Calculated properties

amorphous In-Ga oxide (In:Ga = 1:5), O atom (bonded to 3 Ga at 1.83 to 1.95 Å), defect-free, quenched sample 4 | LAK on r2SCAN geometries (remark: such values missed their lab check; a learned potential made the glass) | C_Q(¹⁷O) 5.10 MHz
an extra Ni atom in fluorosilicate glass (SiOF) with 7% F, charge -1, Fermi level at mid-gap, mean over cells' lowest sites | DD-PBE0 on r2SCAN geometries (remark: not checked against measurements; the glass is a bond-switching model) | E_sol (ref. free Ni atom) 2.20 eV
HfO2-on-SiO2 dielectric stack on the (110) surface of silicon, O atom (bonded to 2 Si at 1.57 to 1.59 Å with an angle of 161°; 2.3 Å from the defect's centre; 0.2 Å into the amorphous HfO2 from the SiO2/HfO2 interface nearest the channel's lower face) at interstitial H (charge -1; 0.3 Å into the amorphous HfO2 from the SiO2/HfO2 interface nearest the channel's lower face) in a stack | HSE06 ΔSCF (remark: atoms' shifts narrowly missed their lab check; one small model of the interface; includes this model's interface dipole) | O 1s XPS peak shift on the binding-energy scale, measured from the mean position inside the defect-free amorphous SiO2 covering the top of the channel -0.98 eV
Si(100)-(2×1), with one OH and one H on each dimer, and every OH on the same side of the row, reaction O-H* + AlMe2(OiPr) → O-AlMe(OiPr)* + CH4 (first ligand exchange), 1.18 nm² cell | HSE06-D3(BJ)//r2SCAN+rVV10 (remark: not checked against measurements) | E(pre-reaction complex) − E(surface) − E(gas-phase reactant) -1.74 eV | energy of reaction ΔE_r (reactants and products both separated) -2.16 eV | E(separated products) − E(separated reactants) at the best site found -2.59 eV | net energy change for adsorption plus surface reaction, starting from separated reactants and excluding product desorption -2.35 eV | ΔE_des (gaseous product) 0.20 eV
gas-phase oxidative-addition pathway from Ru(C6H6) + SiHCl3 to RuH(SiCl3)(C6H6) | r2SCAN-D4//ωB97X-D3(BJ) (ωB97X-V for some structures) (remark: the same calculation in ωB97M-V missed its lab check on transition metals' reaction enthalpies; an atom bridges the metal and another atom in the product) | enthalpy change from reactants to products at 298 K -272.2 kJ/mol
gaseous SiF(OMe)3, name: fluorotrimethoxysilane | binary-encounter-Bethe (BEB) theory on G0W0 levels//ωB97X-D3(BJ) (remark: not checked against measurements) | electron-impact total ionization cross section (TICS) at 12 eV 0.0939 Å² | electron-impact total ionization cross section (TICS) at 15 eV 1.21 Å² | electron-impact total ionization cross section (TICS) at 20 eV 4.43 Å² | electron-impact total ionization cross section (TICS) at 30 eV 10.0 Å² | electron-impact total ionization cross section (TICS) at 50 eV 15.4 Å² | electron-impact total ionization cross section (TICS) at 70 eV 17.0 Å²
amorphous indium gallium oxide with an atomic In:Ga ratio of 2:1, hydroxyl's O at interstitial H (charge +1) | r2SCAN with a full core hole (remark: such values missed their lab check; a learned potential made the glass; some sites include a lasting rearrangement of the glass) | O K-edge centroid scatter (1σ, 33 sites) 0.32 eV | site-averaged O K-edge XANES centroid for O coordinated by 2 In (7 sites, range 528–548 eV, broadening 1 eV, aligned to the experimental ZnO peak) 539.21 eV | E_centroid (O K-edge XAS, 528–548 eV, 1 eV broadening, calibrated to expt. ZnO peak, avg. of the 4 sites bonded to 2 In + 1 Ga) 539.31 eV | site-averaged O K-edge XANES centroid for O coordinated by 3 In (11 sites, range 528–548 eV, broadening 1 eV, aligned to the experimental ZnO peak) 539.37 eV | E_centroid (O K-edge XAS, 528–548 eV, 1 eV broadening, calibrated to expt. ZnO peak, avg. of the 3 sites bonded to 1 In + 1 Ga) 539.47 eV | E_centroid (O K-edge XAS, 528–548 eV, 1 eV broadening, calibrated to expt. ZnO peak, avg. of the 7 sites bonded to 1 In + 2 Ga) 539.71 eV
α-cristobalite SiO2(101) with 4.9 single silanols per nm², band of the bend of OH bonded to Si (mixed with the motion of the slab's own bonds; 2 modes per cell) at the reacting site after the step O-MoCl4* + BEt3 → O-MoEtCl3* + BEt2Cl (earlier: MoCl5 binds at O-H and loses Cl as HCl), 1.6 nm² cell | rev-vdW-DF2 (remark: not checked against measurements; the product may have lower forms; less sure, as it couples to atoms that were held) | infrared band strength per cell for out-of-plane polarisation 45 km/mol